Relaxed structures from a DFT study of a Ge vacancy near the interface of SiO2 on Si0.5Ge0.5(001) strained to Si

They can include metastable forms and reference structures, such as a clean host or a free molecule. Learned potentials proposed many of the starting structures, and made any amorphous part.

A periodic cell (Ge43H6O69Si89), relaxed in r2SCAN:
207
Lattice="10.8886 0 0 0 10.8886 0 0.5626 0.159 30.5215" pbc="T T T"
O 2.872 8.153 0.165
O 8.38 2.666 0.279
Si 4.409 4.161 0.644
Si 1.701 7.078 0.623
Si 1.323 1.239 0.734
Si 3.94 9.318 0.657
Si 7.284 1.541 0.795
Si 7.513 7.361 0.797
Si 9.156 9.121 0.785
Si 9.452 3.777 0.871
Si 2.812 5.394 1.91
Si 8.322 5.5 2.028
Ge 0.152 8.235 2.002
Ge 5.626 8.232 1.986
Si 2.813 10.876 2.037
Ge 5.725 2.811 2.075
Ge 0.091 2.613 2.219
Si 8.287 10.829 2.168
Ge 4.223 1.395 3.39
Si 1.535 4.073 3.429
Ge 4.212 6.767 3.36
Si 7.027 4.167 3.511
Ge 9.72 6.796 3.466
Si 1.502 9.554 3.477
Si 6.884 9.555 3.531
Ge 9.617 1.268 3.637
Si 2.896 2.766 4.833
Si 2.883 8.182 4.803
Si 8.317 8.195 4.842
Si 8.308 2.777 4.922
Ge 0.176 5.398 4.89
Ge 5.569 5.437 4.887
Ge 5.535 10.909 4.913
Ge 0.172 10.812 4.993
Ge 1.592 1.379 6.3
Ge 6.935 1.412 6.319
Si 4.194 4.088 6.288
Si 9.674 4.074 6.312
Ge 1.562 6.825 6.267
Ge 6.995 6.823 6.283
Si 4.171 9.523 6.279
Si 9.615 9.497 6.322
Ge 0.173 2.739 7.71
Si 2.867 5.428 7.688
Si 8.317 5.407 7.695
Ge 0.148 8.188 7.703
Ge 5.602 8.23 7.685
Si 2.896 10.866 7.737
Si 8.294 10.89 7.688
Ge 5.546 2.78 7.754
Ge 9.644 1.359 9.118
Si 1.556 4.071 9.102
Si 6.988 4.081 9.129
Ge 4.212 6.822 9.083
Ge 9.656 6.787 9.107
Si 1.518 9.551 9.111
Si 6.968 9.58 9.107
Ge 4.205 1.365 9.218
Ge 5.594 5.428 10.498
Ge 11.062 5.385 10.493
Si 2.88 8.227 10.483
Si 8.305 8.216 10.455
Si 2.787 2.742 10.606
Si 8.333 2.755 10.55
Ge 5.704 10.925 10.631
Ge 11.011 10.853 10.551
Si 4.252 4.05 11.899
Si 9.642 4.133 11.928
Ge 1.614 6.74 11.86
Ge 6.947 6.89 11.867
Si 9.641 9.467 11.914
Si 4.154 9.63 11.884
Ge 7.205 1.347 12.149
Ge 1.334 1.414 12.082
Si 8.3 5.519 13.243
Ge 11.043 8.071 13.204
Ge 5.554 8.3 13.233
Si 2.949 5.388 13.297
Si 2.827 10.934 13.343
Ge 5.638 2.784 13.37
Ge 10.707 2.796 13.601
Si 8.663 10.763 13.634
Si 1.46 9.47 14.564
Si 1.555 4.097 14.671
Si 7.071 4.173 14.684
Ge 4.263 6.873 14.665
Si 6.957 9.509 14.696
Ge 4.2 1.415 14.777
Ge 9.637 6.809 14.752
Si 8.738 2.715 15.52
Si 10.543 10.64 15.471
Si 2.824 8.238 16.036
Ge 11.174 5.496 16.088
Ge 5.771 5.616 16.136
Si 8.156 8.113 16.128
Ge 5.677 10.941 16.117
O 11.181 1.105 16.151
Si 2.952 2.904 16.183
Si 7.517 1.244 17.101
Si 10.031 3.759 17.161
Si 9.37 9.678 17.253
Si 4.176 4.497 17.374
Si 1.869 6.61 17.428
Si 4.04 9.703 17.37
Si 0.529 1.957 17.526
O 2.133 2.237 17.476
Ge 6.851 7.098 17.815
O 8.454 10.957 17.773
O 3.045 5.572 17.919
H 3.115 10.67 18.027
O 7.067 2.27 18.292
H 9.301 4.106 18.382
O 10.082 8.981 18.565
O 5.016 3.937 18.661
O 1.147 7.185 18.765
O 11.033 1.105 18.857
Si 5.326 8.569 18.905
Si 6.407 3.378 19.271
O 9.571 6.461 19.416
Si 10.642 7.691 19.395
O 7.527 4.517 19.561
Si 8.003 6.072 19.696
O 5.99 9.806 19.781
O 4.681 7.552 20.029
Si 10.911 1.216 20.472
O 5.987 2.749 20.685
O 0.782 2.572 20.902
O 11.002 8.156 20.897
O 9.35 1.229 20.973
O 0.699 10.774 21.126
O 3.367 2.99 21.316
O 7.806 6.428 21.286
Si 5.667 10.352 21.279
O 4.59 0.668 21.352
Si 4.768 2.257 21.622
Si 4.555 7.627 21.646
O 1.629 4.928 21.791
Si 10.933 9.466 21.833
Si 1.863 3.305 21.857
O 7.046 10.933 21.867
O 3.025 7.263 22.011
Si 8.612 0.303 22.099
O 5.021 9.114 22.112
O 9.361 9.759 22.104
O 5.496 6.559 22.406
Si 7.022 6.108 22.676
Si 2.287 6.04 22.772
O 5.237 2.559 23.145
O 7.045 4.53 23.072
O 0.791 9.178 23.232
O 1.602 2.703 23.336
O 8.772 0.991 23.546
O 3.4 5.218 23.606
O 1.232 6.656 23.825
O 7.611 6.949 23.93
Si 6.218 3.498 24.026
H 2.021 3.105 24.102
Si 0.62 8.049 24.378
O 9.956 7.789 24.662
O 7.182 2.55 24.909
Si 8.098 1.219 24.99
O 5.345 4.368 25.079
Si 3.916 5.11 25.122
Si 8.563 7.232 25.211
O 7.21 10.804 25.42
O 1.323 8.541 25.734
O 2.781 4.191 25.828
O 4.063 6.575 25.781
O 9.312 1.476 26.027
O 8.785 5.843 26.034
O 7.957 8.37 26.201
O 5.437 8.847 26.21
H 2.745 10.563 26.275
Si 6.885 9.568 26.43
O 0.775 2.686 26.657
Si 4.536 7.666 26.885
Si 2.091 9.396 26.876
Si 2.051 3.565 27.123
Si 10.168 2.249 27.15
O 9.388 3.634 27.51
Si 8.995 5.214 27.514
O 3.223 8.391 27.504
O 3.129 2.624 27.877
O 5.3 4.166 27.915
O 6.92 10.191 27.932
O 5.392 6.846 28.003
O 1.043 9.916 28.003
O 1.625 4.782 28.088
O 10.195 6.048 28.248
O 5.401 1.465 28.28
O 7.606 5.386 28.32
O 10.361 1.189 28.369
Si 4.588 2.838 28.538
Si 6.021 5.469 28.589
Si 6.174 0.241 29.023
Si 0.602 5.53 29.087
Si 11.043 10.767 29.06
O 9.938 9.781 29.734
O 1.432 6.713 29.817
O 5.114 10.216 29.847
H 7.768 7.288 29.888
O 7.261 0.913 30.008
O 4.46 3.149 30.124
O 10.94 4.458 30.155
O 5.756 5.409 30.197
O 1.053 0.345 30.316
H 2.475 2.368 30.336

A periodic cell (Ge43H6O69Si89, charge +1, net moment 1 μB), relaxed in r2SCAN:
207
Lattice="10.8886 0 0 0 10.8886 0 0.5626 0.159 30.5215" pbc="T T T"
O 2.857 8.141 0.17
O 8.368 2.65 0.284
Si 4.397 4.144 0.627
Si 1.687 7.062 0.611
Si 3.93 9.304 0.647
Si 1.309 1.218 0.717
Si 7.273 1.522 0.785
Si 7.497 7.339 0.788
Si 9.14 9.103 0.772
Si 9.442 3.762 0.864
Si 2.804 5.379 1.908
Si 8.309 5.483 2.028
Ge 0.136 8.218 1.997
Ge 5.614 8.213 1.982
Si 2.803 10.864 2.031
Ge 5.709 2.792 2.068
Ge 0.085 2.595 2.212
Si 8.278 10.81 2.167
Ge 4.212 1.379 3.383
Si 1.525 4.055 3.419
Ge 4.201 6.752 3.353
Si 7.011 4.146 3.499
Ge 9.709 6.779 3.46
Si 1.49 9.537 3.462
Si 6.872 9.536 3.523
Ge 9.609 1.254 3.625
Si 2.883 2.748 4.835
Si 2.871 8.166 4.806
Si 8.306 8.176 4.846
Si 8.295 2.76 4.923
Ge 0.167 5.379 4.888
Ge 5.559 5.422 4.888
Ge 5.524 10.892 4.911
Ge 0.162 10.793 4.991
Ge 1.579 1.359 6.295
Ge 6.923 1.392 6.314
Si 4.184 4.072 6.281
Si 9.663 4.059 6.305
Ge 1.55 6.804 6.263
Ge 6.983 6.805 6.281
Si 4.161 9.509 6.274
Si 9.606 9.48 6.317
Ge 0.159 2.72 7.714
Si 2.858 5.41 7.695
Si 8.308 5.39 7.704
Ge 5.588 8.212 7.691
Ge 11.028 8.168 7.71
Si 2.886 10.85 7.744
Si 8.285 10.872 7.695
Ge 5.535 2.761 7.759
Ge 9.633 1.343 9.12
Si 1.543 4.053 9.1
Si 6.977 4.062 9.127
Ge 4.2 6.805 9.085
Ge 9.644 6.772 9.11
Si 1.507 9.533 9.111
Si 6.957 9.561 9.107
Ge 4.193 1.35 9.219
Ge 5.584 5.41 10.506
Ge 11.052 5.368 10.505
Si 2.867 8.209 10.495
Si 8.292 8.199 10.47
Si 2.773 2.726 10.617
Si 8.318 2.735 10.562
Ge 11.003 10.838 10.561
Ge 5.693 10.907 10.639
Si 4.239 4.035 11.903
Si 9.627 4.115 11.93
Ge 1.601 6.724 11.868
Ge 6.937 6.868 11.876
Si 9.631 9.454 11.919
Si 4.144 9.612 11.889
Ge 1.322 1.401 12.089
Ge 7.191 1.326 12.156
Ge 11.028 8.054 13.22
Ge 5.544 8.281 13.247
Si 2.939 5.373 13.31
Si 8.29 5.5 13.259
Ge 5.623 2.768 13.382
Si 2.816 10.916 13.354
Ge 10.691 2.784 13.615
Si 8.657 10.746 13.649
Si 1.452 9.45 14.574
Si 1.545 4.079 14.678
Si 7.056 4.157 14.697
Ge 4.253 6.856 14.68
Si 6.949 9.493 14.705
Ge 4.188 1.396 14.783
Ge 9.626 6.791 14.766
Si 8.723 2.7 15.533
Si 10.538 10.619 15.488
Si 2.814 8.22 16.049
O 11.166 1.096 16.147
Ge 11.164 5.476 16.102
Si 8.143 8.096 16.143
Ge 5.663 10.921 16.128
Si 2.942 2.888 16.196
Ge 5.762 5.602 16.151
Si 7.502 1.224 17.115
Si 10.02 3.738 17.175
Si 9.362 9.659 17.271
Si 4.168 4.479 17.389
Si 1.859 6.592 17.445
Si 4.026 9.687 17.382
Si 0.517 1.934 17.535
O 2.12 2.217 17.478
Ge 6.841 7.08 17.83
O 8.443 10.938 17.778
O 3.036 5.553 17.927
H 3.098 10.658 18.03
O 7.056 2.253 18.297
H 9.284 4.086 18.391
O 10.074 8.961 18.576
O 5.008 3.916 18.668
O 1.135 7.168 18.776
O 11.021 1.073 18.856
Si 5.314 8.553 18.918
Si 6.399 3.358 19.285
O 9.561 6.443 19.42
Si 10.631 7.673 19.412
O 7.52 4.498 19.56
Si 7.996 6.05 19.708
O 5.979 9.79 19.784
O 4.668 7.533 20.033
Si 10.903 1.194 20.476
O 5.98 2.732 20.696
O 0.778 2.553 20.886
O 10.99 8.138 20.91
O 9.343 1.21 20.973
O 0.693 10.755 21.129
O 3.36 2.974 21.315
O 7.793 6.408 21.292
Si 5.658 10.336 21.287
O 4.58 0.649 21.353
Si 4.756 2.238 21.631
Si 4.542 7.608 21.654
O 1.618 4.91 21.784
Si 10.926 9.452 21.846
Si 1.853 3.288 21.85
O 7.039 10.917 21.867
O 3.01 7.248 22.012
Si 8.603 0.289 22.104
O 5.013 9.095 22.114
O 9.355 9.747 22.115
O 5.482 6.538 22.408
Si 7.007 6.087 22.683
Si 2.273 6.021 22.77
O 7.03 4.509 23.077
O 5.223 2.537 23.153
O 0.786 9.162 23.242
O 1.585 2.681 23.326
O 8.759 0.986 23.546
O 3.387 5.199 23.602
O 1.218 6.634 23.825
O 7.598 6.931 23.933
Si 6.204 3.478 24.033
H 2.001 3.08 24.095
Si 0.609 8.027 24.381
O 9.944 7.772 24.664
O 7.166 2.533 24.921
Si 8.085 1.203 24.991
O 5.331 4.352 25.083
Si 3.902 5.095 25.117
Si 8.553 7.212 25.21
O 7.203 10.783 25.417
O 1.311 8.511 25.742
O 2.766 4.176 25.826
O 4.047 6.559 25.78
O 9.298 1.455 26.032
O 8.774 5.821 26.032
O 7.946 8.346 26.206
O 5.426 8.83 26.207
H 2.728 10.544 26.27
Si 6.876 9.546 26.422
O 0.763 2.665 26.657
Si 4.525 7.65 26.88
Si 2.082 9.374 26.873
Si 10.156 2.231 27.149
Si 2.04 3.544 27.116
O 9.379 3.615 27.518
Si 8.984 5.194 27.51
O 3.217 8.377 27.508
O 3.119 2.603 27.87
O 5.292 4.148 27.914
O 6.911 10.17 27.929
O 5.381 6.83 28.002
O 1.038 9.896 28.009
O 1.618 4.756 28.094
O 10.184 6.03 28.247
O 5.396 1.451 28.282
O 7.599 5.37 28.324
O 10.353 1.174 28.375
Si 4.577 2.821 28.528
Si 6.012 5.455 28.579
Si 6.167 0.222 29.012
Si 0.592 5.513 29.077
Si 11.031 10.746 29.052
O 9.921 9.76 29.727
O 1.422 6.697 29.812
O 5.106 10.201 29.844
H 7.755 7.26 29.882
O 7.254 0.888 30.008
O 4.44 3.132 30.119
O 10.932 4.45 30.16
O 5.747 5.393 30.193
O 1.029 0.312 30.328
H 2.453 2.343 30.312

A periodic cell (Ge43H6O69Si89, charge +2), relaxed in r2SCAN:
207
Lattice="10.8886 0 0 0 10.8886 0 0.5626 0.159 30.5215" pbc="T T T"
O 2.852 8.147 0.172
O 8.366 2.652 0.286
Si 4.394 4.146 0.608
Si 1.683 7.064 0.596
Si 3.929 9.308 0.633
Si 1.304 1.212 0.699
Si 7.272 1.52 0.77
Si 7.491 7.334 0.776
Si 9.133 9.103 0.754
Si 9.444 3.764 0.852
Si 2.805 5.382 1.904
Si 8.306 5.483 2.025
Ge 0.129 8.22 1.989
Ge 5.612 8.212 1.975
Si 2.802 10.867 2.025
Ge 5.703 2.791 2.058
Ge 0.092 2.595 2.202
Si 8.279 10.81 2.163
Ge 4.2 6.755 3.343
Ge 4.211 1.38 3.373
Si 1.525 4.056 3.407
Si 1.489 9.537 3.446
Si 7.005 4.144 3.485
Ge 9.708 6.781 3.451
Si 6.871 9.536 3.512
Ge 9.612 1.258 3.61
Si 2.882 2.749 4.834
Si 2.87 8.168 4.808
Si 8.305 8.176 4.846
Si 8.292 2.76 4.921
Ge 0.168 5.38 4.883
Ge 5.56 5.425 4.885
Ge 5.524 10.893 4.906
Ge 0.162 10.793 4.985
Ge 1.577 1.356 6.287
Ge 6.923 1.389 6.307
Si 4.186 4.073 6.272
Si 9.663 4.061 6.295
Ge 1.549 6.801 6.257
Ge 6.981 6.804 6.276
Si 4.162 9.513 6.267
Si 9.608 9.482 6.31
Ge 0.156 2.72 7.714
Si 2.861 5.41 7.7
Si 8.31 5.392 7.708
Ge 0.142 8.167 7.713
Ge 5.586 8.213 7.694
Si 2.888 10.852 7.747
Si 8.287 10.873 7.699
Ge 5.536 2.761 7.759
Ge 9.634 1.344 9.119
Si 1.542 4.052 9.095
Si 6.977 4.063 9.123
Ge 4.2 6.807 9.085
Ge 9.644 6.776 9.109
Si 1.508 9.534 9.109
Si 6.958 9.56 9.103
Ge 4.192 1.354 9.216
Ge 5.587 5.412 10.512
Ge 11.054 5.37 10.513
Si 2.867 8.209 10.505
Si 8.292 8.201 10.483
Si 2.772 2.728 10.624
Si 8.316 2.734 10.569
Ge 11.008 10.842 10.567
Ge 5.694 10.907 10.644
Si 4.238 4.039 11.903
Si 9.625 4.116 11.929
Ge 1.6 6.726 11.873
Ge 6.939 6.866 11.882
Si 9.635 9.461 11.922
Si 4.148 9.611 11.892
Ge 1.324 1.406 12.093
Ge 7.19 1.323 12.157
Ge 11.026 8.055 13.232
Si 2.941 5.377 13.322
Si 8.292 5.498 13.273
Ge 5.548 8.281 13.259
Ge 5.621 2.771 13.391
Si 2.818 10.914 13.363
Ge 10.687 2.789 13.627
Si 8.668 10.75 13.663
Si 1.457 9.447 14.583
Si 1.547 4.079 14.683
Si 7.054 4.159 14.709
Ge 4.256 6.857 14.693
Si 6.957 9.497 14.71
Ge 4.188 1.395 14.786
Ge 9.626 6.79 14.776
Si 8.72 2.701 15.546
Si 10.548 10.618 15.506
O 11.175 1.104 16.143
Ge 11.165 5.473 16.115
Si 2.817 8.22 16.061
Ge 5.663 10.921 16.137
Si 2.948 2.89 16.21
Ge 5.765 5.607 16.165
Si 8.146 8.099 16.158
Si 7.5 1.222 17.128
Si 10.021 3.735 17.187
Si 9.367 9.66 17.288
Si 4.173 4.481 17.404
Si 4.026 9.689 17.391
Si 0.521 1.929 17.543
O 2.124 2.217 17.484
Si 1.862 6.593 17.459
Ge 6.846 7.081 17.842
O 8.443 10.937 17.785
O 3.037 5.553 17.933
H 3.098 10.664 18.03
O 7.055 2.256 18.301
H 9.283 4.081 18.401
O 10.076 8.96 18.587
O 5.014 3.918 18.677
O 1.137 7.171 18.783
O 11.02 1.061 18.853
Si 5.315 8.556 18.929
Si 6.402 3.358 19.299
O 9.565 6.441 19.422
Si 10.634 7.672 19.428
O 7.527 4.498 19.561
Si 8.003 6.047 19.721
O 5.979 9.796 19.785
O 4.666 7.532 20.031
Si 10.906 1.19 20.478
O 5.984 2.729 20.705
O 0.784 2.553 20.869
O 10.991 8.136 20.923
O 9.346 1.207 20.97
O 0.698 10.752 21.131
O 3.362 2.975 21.313
O 7.795 6.409 21.297
Si 5.66 10.337 21.294
O 4.581 0.649 21.358
Si 4.755 2.237 21.639
Si 4.538 7.606 21.656
Si 1.853 3.287 21.843
O 1.616 4.91 21.776
Si 10.931 9.454 21.858
O 7.043 10.914 21.868
O 3.007 7.247 22.008
Si 8.607 0.291 22.107
O 5.014 9.092 22.113
O 9.361 9.751 22.125
O 5.48 6.534 22.402
Si 7.003 6.085 22.688
Si 2.27 6.018 22.765
O 7.03 4.507 23.078
O 5.221 2.537 23.16
O 1.575 2.677 23.314
O 0.793 9.162 23.251
O 8.759 0.997 23.545
O 3.388 5.196 23.595
O 1.218 6.63 23.823
O 7.588 6.933 23.936
Si 6.203 3.479 24.038
H 1.995 3.068 24.086
Si 0.608 8.02 24.383
O 9.942 7.766 24.656
O 7.165 2.536 24.929
Si 8.083 1.206 24.99
O 5.33 4.357 25.084
Si 3.901 5.096 25.11
Si 8.551 7.211 25.207
O 7.202 10.783 25.411
O 2.764 4.178 25.82
O 4.042 6.56 25.775
O 1.302 8.497 25.751
O 9.294 1.45 26.037
O 8.771 5.819 26.028
O 7.949 8.345 26.206
O 5.427 8.83 26.199
H 2.718 10.541 26.258
Si 6.877 9.544 26.412
O 0.761 2.663 26.65
Si 4.524 7.652 26.871
Si 2.08 9.37 26.868
Si 10.155 2.231 27.144
Si 2.038 3.542 27.104
O 9.381 3.615 27.522
Si 8.982 5.193 27.503
O 3.22 8.381 27.508
O 3.115 2.6 27.863
O 5.289 4.15 27.911
O 6.911 10.168 27.922
O 5.38 6.833 27.996
O 1.043 9.893 28.013
O 1.618 4.751 28.09
O 10.18 6.032 28.246
O 5.397 1.455 28.281
O 7.599 5.369 28.325
O 10.358 1.179 28.379
Si 4.572 2.822 28.517
Si 6.012 5.457 28.567
Si 6.168 0.222 28.997
Si 11.028 10.744 29.043
Si 0.591 5.513 29.063
O 9.912 9.756 29.715
O 1.422 6.697 29.803
O 5.108 10.204 29.839
H 7.751 7.25 29.871
O 7.255 0.882 30.002
O 4.428 3.134 30.112
O 10.936 4.457 30.16
O 5.745 5.397 30.186
O 1.011 0.296 30.34
H 2.444 2.328 30.282

A periodic cell (Ge43H6O69Si89), relaxed in HSE06:
207
Lattice="10.8886 0 0 0 10.8886 0 0.5626 0.159 30.5215" pbc="T T T"
O 2.878 8.144 0.182
O 8.375 2.665 0.299
Si 4.415 4.168 0.644
Si 1.708 7.071 0.634
Si 1.329 1.222 0.739
Si 3.944 9.309 0.671
Si 7.284 1.537 0.805
Si 7.523 7.357 0.817
Si 9.165 9.121 0.794
Si 9.446 3.774 0.887
Si 2.823 5.396 1.92
Si 8.321 5.494 2.047
Ge 0.155 8.227 2.011
Ge 5.632 8.225 1.998
Si 2.806 10.858 2.049
Ge 5.719 2.805 2.079
Ge 0.097 2.604 2.22
Si 8.288 10.824 2.175
Ge 4.216 1.388 3.393
Si 1.542 4.068 3.43
Ge 4.215 6.765 3.373
Si 7.022 4.16 3.519
Ge 9.721 6.792 3.476
Si 1.501 9.542 3.49
Si 6.888 9.552 3.538
Ge 9.619 1.264 3.642
Si 2.895 2.761 4.836
Si 2.884 8.177 4.813
Si 8.317 8.192 4.846
Si 8.306 2.773 4.924
Ge 0.18 5.39 4.891
Ge 5.568 5.431 4.896
Ge 5.532 10.905 4.914
Ge 0.171 10.805 4.999
Ge 1.594 1.374 6.305
Ge 6.932 1.407 6.321
Si 4.19 4.082 6.293
Si 9.672 4.069 6.311
Ge 1.562 6.816 6.273
Ge 6.997 6.819 6.287
Si 4.169 9.52 6.283
Si 9.611 9.492 6.327
Ge 0.171 2.735 7.709
Si 2.866 5.42 7.691
Si 8.318 5.4 7.695
Ge 0.146 8.182 7.703
Ge 5.601 8.227 7.685
Si 2.898 10.861 7.741
Si 8.291 10.885 7.687
Ge 5.541 2.773 7.757
Ge 9.641 1.356 9.116
Si 1.555 4.066 9.104
Si 6.987 4.075 9.125
Ge 4.209 6.818 9.082
Ge 9.654 6.78 9.108
Si 1.516 9.546 9.108
Si 6.967 9.578 9.105
Ge 4.201 1.361 9.227
Si 8.301 8.211 10.448
Si 8.33 2.751 10.546
Ge 5.592 5.421 10.491
Ge 11.062 5.381 10.493
Si 2.876 8.225 10.479
Ge 11.009 10.848 10.545
Si 2.776 2.737 10.611
Ge 5.708 10.923 10.633
Si 4.249 4.046 11.892
Si 9.634 4.13 11.921
Ge 1.614 6.738 11.86
Ge 6.942 6.886 11.859
Si 9.637 9.462 11.903
Si 4.147 9.631 11.874
Ge 1.318 1.41 12.086
Ge 7.211 1.345 12.153
Si 8.298 5.518 13.232
Ge 11.04 8.075 13.2
Ge 5.543 8.296 13.219
Si 2.948 5.381 13.29
Si 2.824 10.932 13.334
Ge 5.638 2.785 13.362
Ge 10.684 2.791 13.601
Si 8.663 10.753 13.621
Si 1.457 9.478 14.559
Si 1.546 4.09 14.653
Si 7.074 4.175 14.673
Ge 9.63 6.811 14.741
Ge 4.255 6.873 14.659
Si 6.951 9.504 14.677
Ge 4.197 1.414 14.763
Si 10.525 10.64 15.446
Si 8.749 2.719 15.496
Si 2.821 8.243 16.029
O 11.123 1.109 16.148
Ge 11.177 5.5 16.063
Ge 5.768 5.617 16.121
Si 8.137 8.106 16.111
Ge 5.677 10.938 16.098
Si 2.938 2.898 16.165
Si 7.522 1.242 17.073
Si 10.034 3.767 17.139
Si 9.357 9.67 17.221
O 2.119 2.212 17.441
Si 4.166 4.492 17.352
Si 1.868 6.608 17.413
Si 4.043 9.704 17.361
Si 0.515 1.96 17.513
O 8.454 10.953 17.741
Ge 6.84 7.092 17.808
O 3.042 5.57 17.896
H 3.123 10.675 18.015
O 7.07 2.271 18.259
H 9.299 4.124 18.353
O 10.081 8.97 18.52
O 5.017 3.924 18.625
O 1.135 7.176 18.744
O 11.025 1.133 18.859
Si 5.322 8.57 18.902
Si 6.406 3.373 19.239
O 9.563 6.47 19.409
Si 10.636 7.695 19.369
O 7.526 4.511 19.528
Si 8.001 6.062 19.683
O 5.986 9.807 19.77
O 4.685 7.56 20.032
Si 10.911 1.237 20.472
O 5.98 2.755 20.654
O 0.787 2.588 20.903
O 11 8.182 20.86
O 9.357 1.25 20.984
O 0.699 10.793 21.114
O 4.595 0.675 21.332
O 3.368 2.994 21.315
O 7.806 6.399 21.274
Si 5.669 10.361 21.264
Si 4.771 2.262 21.602
Si 4.566 7.64 21.648
O 1.639 4.934 21.802
Si 10.932 9.481 21.808
O 7.051 10.94 21.841
Si 1.869 3.313 21.859
O 3.041 7.265 22.013
Si 8.612 0.31 22.091
O 5.021 9.131 22.104
O 9.363 9.771 22.079
O 5.518 6.591 22.415
Si 7.035 6.112 22.676
Si 2.295 6.051 22.776
O 5.249 2.558 23.119
O 7.033 4.54 23.087
O 0.784 9.186 23.206
O 1.608 2.705 23.333
O 8.76 0.975 23.546
O 3.401 5.234 23.618
O 1.235 6.677 23.814
O 7.656 6.947 23.916
Si 6.21 3.493 24.022
H 2.002 3.113 24.105
Si 0.63 8.072 24.365
O 9.976 7.811 24.686
O 7.176 2.544 24.896
Si 8.095 1.219 24.989
O 5.322 4.335 25.08
Si 3.913 5.107 25.13
Si 8.582 7.242 25.212
O 7.211 10.811 25.44
O 1.354 8.582 25.701
O 2.763 4.21 25.836
O 4.086 6.565 25.79
O 9.315 1.492 26.011
O 8.803 5.858 26.039
O 7.956 8.377 26.191
O 5.442 8.842 26.225
H 2.771 10.583 26.31
Si 6.885 9.569 26.439
O 0.781 2.681 26.667
Si 4.542 7.659 26.893
Si 2.104 9.405 26.875
Si 10.169 2.249 27.144
Si 2.053 3.564 27.13
O 9.395 3.637 27.502
Si 9.007 5.217 27.513
O 3.223 8.383 27.495
O 3.146 2.632 27.867
O 5.327 4.158 27.922
O 6.911 10.19 27.942
O 5.392 6.838 28.013
O 1.039 9.906 27.994
O 1.623 4.761 28.115
O 10.354 1.173 28.35
O 5.4 1.465 28.308
O 7.618 5.396 28.314
O 10.208 6.041 28.252
Si 4.596 2.844 28.544
Si 6.035 5.467 28.593
Si 6.174 0.237 29.039
Si 0.603 5.523 29.102
Si 11.045 10.762 29.051
O 9.952 9.78 29.746
O 1.442 6.696 29.833
H 7.785 7.273 29.911
O 5.122 10.214 29.869
O 7.263 0.907 30.021
O 4.445 3.174 30.121
O 10.924 4.469 30.174
O 5.775 5.404 30.199
O 1.061 0.356 30.293
H 2.522 2.344 30.364
